DFT results

Within ωB97M-V//ωB97X-D3(BJ), the gas-phase reaction Ru(EtCp)(dmpd) + Si(NH2)4 → Ru(dmpd)(NH2) + Si(NH2)3(cyclo[C(CH2CH3)CHCHCHCH]) (second reactant: a molecular model of an amino group; surface modeled: silicon nitride; dmpd: 2,4-dimethylpentadienyl) (remark: not checked against measurements; another of the model's groups binds in the highest saddle, which may lie too low; a lower saddle may exist) is found to have a ΔHTS (298 K, singlet, step 1 of 2, vs. separated reactants) of 194.4 kJ mol⁻¹.

the reaction Ti(NH2)Cp2* → Ti(NH2)(Cp)* + (Cp)* on N/Ti-terminated TiN(100) was studied in r2SCAN+rVV10//rev-vdW-DF2 (remark: the same calculation in rev-vdW-DF2 missed its lab check), where its activation energy from the adsorbed reactant equals 0.15 eV.

A C atom (in C6H20HfLaN3O2; bonded to 3 H, N and La) of the adsorbed product of the step La-O-H* + Hf(NMe2)4 → La-O-Hf(NMe2)3* + HNMe2 (earlier: LaCp3 binds at O-H and loses Cp as CpH, then H2O replaces the grafted group's Cp with OH, releasing CpH (twice)) on α-cristobalite SiO2(101) with 4.9 single silanols per nm² (coverage 0.61 per nm²) was studied in HSE06 ΔSCF on r2SCAN+rVV10 geometries (remark: not checked against measurements; the product may have lower forms; less sure, as electrons probably drifted into a level that the hole pulls down), where its C 1s core-level shift (CLS) vs. C bonded to 3 H and N in gas-phase TDMAH, averaged over 8 such atoms equals 0.88 eV.

Within RPBE//rev-vdW-DF2, the reaction SiF4* → SiF3* + F* on Si-terminated MnP-type RhSi(011) (axes b < a < c) precovered with 15.2 Si per nm² (1.58 nm² of surface per periodic cell) (remark: not checked against measurements) is found to have an energy change of the surface reaction, each species adsorbed on its own of -0.74 eV.

Within HSE06 on r2SCAN geometries, an O vacancy holding one H (charge 0; as H on metal; the missing O was bonded to 1 Ga and 2 Zn; nearest metals Zn at 1.6 Å, Ga at 1.9 Å, Zn at 1.9 Å, Zn at 3.1 Å and Zn at 3.5 Å) in amorphous Ga-Zn-O with Ga:Zn = 1:5 (remark: not checked against measurements; a learned potential made the glass; it may ionize in a larger cell; this form is never the stable one in HSE06) is found to have an RMS field spread σB of the whole In, Ga and H EPR hyperfine pattern about its center of gravity of 86.6 mT, a standard deviation σ of the entire In, Ga and H hyperfine pattern in ESR after removing the nucleus with the largest contribution of 3.7 mT and an effective fraction of the ~150-atom cell over which the spin is delocalised (participation ratio) of 0.036.

An O vacancy in hexagonal GeO2 (net magnetization 0 μB (q = +2), 1 μB (q = +1)) was studied in HSE06 hybrid DFT (remark: one charge is never the lowest (negative U)), where its generalized coordinate change ΔQ, charge states +2/+1 equals 12.44 amu^½ Å and its ΔR_max between charge states +2 and +1 equals 1.26 Å.

Within HSE06 on r2SCAN geometries, an H on metal at an O vacancy holding two H (charge 0) in amorphous In-Zn-O with In:Zn = 1:1 (remark: such values missed their lab check, which had only other elements; a learned potential made the glass; some sites aren't minima in HSE06; some sites include a lasting rearrangement of the glass) is found to have a ²H NQCC magnitude abs(C_Q), averaged over the 3 sites where it is bonded to 1 In and 1 Zn of 0.068 MHz.

An N atom (in C8H24N4Ta; bonded to 2 C and Ta; N-C 1.44 to 1.45 Å, N-Ta 2.04 Å; one of 2 alike) of reacted Ta(NMe2)5 (split into C8H24FN4Ta (with F from the slab, with no bond to the surface) and C2H6N (on Si)) on Si(100)-(2×1), with one F on each dimer atom (coverage 0.85 per nm²) was studied in HSE06 ΔSCF on r2SCAN+rVV10 geometries (remark: its lab check passed, but had no case like this; other products may be lower), where its BE(N 1s) relative to E_vac of the surface prior to adsorption (single-line experimental calibration) equals 403.17 eV.

An O atom (neighbours Ga at 1.97 Å (which has 6 O), In at 2.12 Å (6 O), Ga at 2.16 Å (5 O), In at 2.16 Å (6 O)) in amorphous In-Ga-Zn-O (In:Ga:Zn = 1:4:1) (quenched structure 3, no defects, broadening of 1 eV, energy axis shifted so the ZnO peak matches experiment) was studied in LAK with a full core hole on r2SCAN geometries (remark: such values missed their lab check; a learned potential made the glass), where its O K-edge absorption onset at a cross section of 0.25 Mb equals 532.12 eV, its normalized first moment of the O K-edge XAS spectrum over 528–548 eV equals 538.65 eV, its energy position of peak 1 of 3 in the O K-edge X-ray absorption near-edge structure equals 534.7 eV, its O K-edge NEXAFS peak energy (2nd peak out of 3) equals 539.7 eV and its energy of the 3rd of 3 peaks in the O K-edge XAS spectrum equals 541.8 eV.

Diffusion of interstitial O in tetragonal N5 Ta4 (space group I4/m) (along [001], the fastest diffusion direction, p(H2O) = p(H2) = 1 bar, assuming a dilute solution and no compound formation) was studied in r2SCAN + harmonic transition-state theory (remark: not checked against measurements), where its base-10 logarithm of the permeability in atoms per meter per second at 100 °C equals -46.0, its base-10 logarithm of the permeability in atoms per meter per second at 400 °C equals -16.5 and its base-10 logarithm of the permeability in atoms per meter per second at 800 °C equals -2.7.

A Zn atom (bonded to 4 O; 2.92 Å from the defect) at an O vacancy holding two H (charge 0; as two H on metals; the missing O was bonded to 3 In and 1 Zn; nearest metals In at 2.1 Å, In at 2.1 Å, Zn at 2.3 Å, In at 2.5 Å and Zn at 2.9 Å) in amorphous In-Ga-Zn oxide (In:Ga:Zn = 3:1:1) was studied in r2SCAN meta-GGA (remark: not checked against measurements; a learned potential made the glass; with the core hole its sign may differ), where its initial-state Zn 1s core-level binding energy shift relative to the Zn average in the defect-free film equals 0.10 eV and its Zn 1s binding energy shift without final-state effects, relative to the same atom in the absence of the defect equals -0.04 eV.

The band of the O-H stretch of OH bonded to Si (one mode per cell) at the reacting site after the step O-H* + Hf(NMe2)4 → O-Hf(NMe2)3* + HNMe2 on Si0.5Ge0.5(100), dimers OH-terminated on Si and H-terminated on Ge, alternating sides along the row (cell covering 1.2 square nanometres) was studied in GGA-PBEsol (remark: not checked against measurements; one random arrangement of the alloy; the product may have lower forms), where its IR intensity per cell with the field normal to the surface equals 36 km/mol.

A Zn atom (bonded to 5 O; 3.20 Å from the defect) at interstitial H (charge -1; as a hydroxyl; nearest metals Zn at 2.3 Å, Ga at 2.5 Å, In at 2.7 Å, In at 3.0 Å and Ga at 3.1 Å) in amorphous In-Ga-Zn oxide (In:Ga:Zn = 2:3:1) was studied in LAK on r2SCAN geometries (remark: such values missed their lab check; a learned potential made the glass; it may ionize in a larger cell; metals trap two of the electrons, and in HSE06 such forms are almost never as stable as charge +1; includes a lasting rearrangement of the glass), where its ⁶⁷Zn quadrupole coupling constant (C_Q) equals -9.8 MHz.

Within rev-vdW-DF2, HI adsorbed on Ru/Si-terminated CsCl-type RuSi(110) precovered with 5.1 I per nm² (0.97 nm² of surface per periodic cell) is found to have a nearest-neighbour I_ads–Ru_surf distance of 2.77 Å and an iodine–hydrogen bond length in the adsorbate of 1.68 Å.

Within LAK with a full core hole on r2SCAN geometries, an O atom (of a hydroxyl; neighbours Ga at 1.88 Å (which has 4 O), In at 2.23 Å (6 O); H at 0.992 Å; 0.99 Å from the defect) at interstitial H (charge +1; as a hydroxyl; nearest metals Ga at 2.5 Å, Ga at 2.5 Å, In at 2.8 Å, In at 2.8 Å and Ga at 3.2 Å) in InGaZnO4 (amorphous) (remark: such values missed their lab check; a learned potential made the glass; includes a lasting rearrangement of the glass) is found to have a shift in the O K-edge absorption threshold with respect to the same atom without the defect of 2.03 eV and an O K-edge XAS centroid shift vs. the same atom in the defect-free structure of 1.24 eV.

Within ωB97M-V/SMD//B3LYP-D4, the second transition-state structure of Si-N bond rupture in aqueous Si(NH2)2F-N(SiH3)2 (Si₃N₄ cluster) by H3PO4 with the H3O⁺ cation (3 further explicit waters, etchant at 1 mol/L, its parts already together, associative path; at this point: H transfer) is found to have a WBI(Si–N_leaving) of 0.79, an IAO partial charge of the central Si of 1.83 e and a net atomic charge of the leaving N from IAO population analysis of -1.31 e.

the reaction CH* → C* + H* on Ir(100) was studied in optB88-vdW//rev-vdW-DF2 (remark: the same calculation in rev-vdW-DF2 missed its lab check), where its activation energy from the adsorbed reactant equals 1.09 eV.

Cd on Al's site at the Al core of the 30° Shockley partial in AlSb (space group F-43m) (Burgers vector 1/6⟨112⟩, line along ⟨110⟩, glide plane (111), core structure: glide set, with its core atoms paired along the line, one defect per 17.5 Å of line) was studied in HSE06 on r2SCAN geometries (remark: not checked against measurements; includes the potential of a charged line, which depends on the cell), where its +1/-1 charge-state transition energy at the dislocation core, referenced to the bulk valence band edge equals 0.75 eV.

Within LDA on r2SCAN+rVV10 geometries, a short-circuited thin-film capacitor of (001)-oriented P4mm PbTiO3 contacted by the RuO2 planes of two SrRuO3(001) electrodes (17 cation monolayers, PbO terminal planes, cubic perovskite SrRuO3 electrodes strained in-plane to the film, atomically sharp single-domain model, top-interface terminal cations all replaced by La, polarization directed away from the top interface) (remark: not checked against measurements; sensitive to spin; carriers spilled into the film in r2SCAN+rVV10, so barriers and fields reflect a pinned band edge, not the interface) is found to have an internal electric field along the film normal (positive along the polarization) of -1.8 MV/cm.

Within RPBE//rev-vdW-DF2, the reaction SiH4* → SiH3* + H* on Si-terminated CoSi2(111) precovered with 2.7 Me-amd per nm² (1.49 nm² cell, Me-amd: N,N'-dimethylacetamidinate) (remark: the layer rearranges into a lower form than its reference; the layer has a lower arrangement that the search missed; counts from the reactant's rearranged layer) is found to have a reverse reaction barrier with respect to separately adsorbed products of 2.03 eV.

Within transition-state theory on PBEsol with r2SCAN+rVV10's prefactor, Mg/W(100) (single adatom) (remark: the same calculation in r2SCAN+rVV10 missed its lab check on barriers) is found to have a hopping rate per path in the easiest direction at 25 °C of 3500 s⁻¹, a hopping rate per path in the easiest direction at 100 °C of 240000 s⁻¹, a hopping rate per path in the easiest direction at 250 °C of 3e+07 s⁻¹ and a hopping rate per path in the easiest direction at 400 °C of 4.4e+08 s⁻¹.

Within r2SCAN+rVV10, one H2 molecule on free-standing monolayer 1H-MoS2 with a vacancy of one Mo and all its six S neighbours (remark: r2SCAN+rVV10 missed its lab check on the few such cases measured; the molecule can also react with the sheet) is found to have an adsorption energy E_ads in the physisorbed state (negative when bound) of -0.055 eV.

A pair made of H at an interstitial site and Hf-site Ta in ferroelectric orthorhombic HfO2 (charge -3, spin 1/2, about C1 symmetry, nucleus: O with 3 Hf at 2.04 to 2.61 Å and 1 Ta at 2.11 Å, 2.11 Å from the atom with the most spin) was studied in PBEsol on HSE06 geometries (remark: the electron may be partly the host's own), where its ¹⁷O isotropic hyperfine coupling constant equals 0.22 MHz, its uniaxial hyperfine constant b of the oxygen-17 nucleus (A∥ = a + 2b) equals -4.71 MHz and its Voronoi atomic spin population ρ equals 0.042 electrons.

a Si vacancy with added 2 H near the interface of Si3N4 on Si(001) (1.2 Å into the Si from interface 1) was studied in TASK (remark: one site in one model; shallow levels aren't counted; includes a wider rearrangement of the stack), where its stable charge state throughout the Si band gap equals 0.00 e.